| Crystal | Symmetry | Method | Result |
|---|---|---|---|
| CrCuTlCl6 | C2 | r2SCAN+U+rVV10 shifted to the HSE06 gap | refractive index at 589 nm in a direction 36° from the a axis 2.01; real part of the refractive index for E ∥ b at 589 nm 2.15; refractive index (589 nm, 39° from c) 2.23 |
| SrGeO3 | P21/c | r2SCAN shifted to the HSE06 gap | refractive index at 589 nm for light polarized nearly perpendicular to the ab plane 1.69; real part of the refractive index for E ∥ b at 589 nm 1.72; refractive index at 589 nm in a direction 3° from the a axis 1.74 |